formula; symmetry; case; theory; result
SrZr0.125Sn0.875O3; Pnma, no. 62; statistically disordered mixed crystal; r2SCAN; "mean first-shell distance R for Zr–O pairs 2.08 Å; mean first-shell distance R for Sn–O pairs 2.06 Å"
SnSi (Si content 3.3%); Fd-3m, no. 227; statistically disordered mixed crystal; r2SCAN; "mean nearest-neighbour Sn–Sn distance 2.84 Å; mean first-shell distance R for Sn–Si pairs 2.66 Å"